Formula	Symmetry	Case	Functional	Remark	Electron effective mass [m0]
ordered Sc$_{0.4}$In$_{0.4}$Ga$_{0.2}$N	R3m, No. 160	-1% biaxial strain in the (0001) plane	GGA-PBEsol	-	0.36
IMgScTe₂	I4̄m2	-	GGA-PBE	-	0.70
NaBiTi$_2$O$_6$ (BNT)	P4/mmm, No. 123	-	r2SCAN meta-GGA	-	0.73
GeSi3O8	Pmmm	+2.4% biaxial strain in the (001) plane	vdW-DF-cx	-	0.36
In4Te2SeS	P3m1	-1.5% biaxial strain in the (0001) plane	r2SCAN meta-GGA	-	0.11
ordered Cd$_{0.25}$Zn$_{0.75}$S	P3m1, No. 156	-	GGA-PBE	-	0.16
Hf$_2$ZrSi$_3$N$_8$	P1, No. 1	+2% biaxial strain in the (010) plane, other dimensions held	GGA-PBEsol	doubtful	1.10
forsterite (Mg2SiO4)	Pnma	+0.75% uniaxial strain along [100]	GGA-PBE	-	0.40
Ga$_4$Al$_2$P$_3$Sb$_3$	P$\bar{4}$m2, No. 115	+1.2% uniaxial strain along [110]	GGA-PBE	doubtful: the gap is so narrow that the bands may be inverted	0.05
AlB$_7$N$_8$	Cmm2, No. 35	-1.5% uniaxial strain along [100]	GFN1-xTB (tight binding)	doubtful	1.19
barium hexafluorostannate	R3̄	-	revPBE	doubtful: it relaxed to a cell whose proportions differ from the given one's by over 8%	0.90
Al2PAs	R3m	-	PBE+D3(BJ)	-	0.32
Ba$_2$TiSnO$_6$	P4/mmm, No. 123	+1.5% uniaxial strain along [110]	GGA-PBE	-	0.70
ZnSO$_4$ (zinc(II) sulfate)	F$\bar{4}$3m, No. 216	at 3 GPa	GGA-PBEsol	-	0.52
ScB5N6	R32	-	DFT-LDA	-	0.67
scheelite-type lead tungsten oxide	I4$_1$/a, No. 88	at 6 GPa	r2SCAN meta-GGA	-	0.99
ordered Cd$_{0.25}$Zn$_{0.75}$O	Amm2, No. 38	-	DFT-LDA	doubtful: the gap is so narrow that the bands may be inverted	0.09
PbGe4Se3Te2	R3m	+2.4% biaxial strain in the (0001) plane, other dimensions held	optB88-vdW	-	0.24
Li$_2$MnV$_3$O$_8$	R3m, No. 160	-	GGA-PBE	doubtful: the gap is so narrow that the bands may be inverted	1.74
ScLuAl$_2$S$_6$	P2$_1$/c, No. 14	-	rVV10	-	1.36
GaS (gallium monosulfide)	P6$_3$mc, No. 186	+2.25% shear strain between [1-100] and [11-20]	r2SCAN+rVV10	-	0.48
Ga4B3P7	Cm	+1.5% uniaxial strain along [001]	DFT-LDA	-	0.32
AuBiNF	P3m1	-	optB88-vdW	-	0.44
cubic perovskite yttrium monoaluminate	Pm$\bar{3}$m, No. 221	-	GGA-PBEsol	-	0.46
Sr$_3$MgNb$_2$O$_9$ (strontium magnesium niobate)	P$\bar{3}$m1, No. 164	+1% uniaxial strain along [11-20]	RPBE	-	0.70
Ge$_2$PBr	-	nanosheet, +1% biaxial strain in its plane	GGA-PBEsol	-	0.17
Ba$_2$S$_3$	I4$_1$md, No. 109	+4.5% uniaxial strain along [001]	GGA-PBEsol	-	0.60
ordered Ba$_{0.5}$Ca$_{0.5}$TiO$_3$	Amm2, No. 38	-1% biaxial strain in the (001) plane	GGA-PBE	-	0.78
TiSi$_3$O$_8$	P$\bar{4}$m2, No. 115	-	r2SCAN meta-GGA	doubtful	3.68
Pt3CdO6	Cmmm	-	r2SCAN meta-GGA	-	2.53
InAgSi$_2$O$_6$	I$\bar{4}$2m, No. 121	-	revTPSS	doubtful: the gap is so narrow that the bands may be inverted	0.35
Janus SnSSe	-	-1.5% biaxial strain in the (0001) plane	PBE+D3(BJ)	-	0.32